Calculated properties

Mg<sub>6</sub>Zr<sub>2</sub>NbPb<sub>3</sub> in C2/m; r²SCAN; volume per atom 21 Å3/atom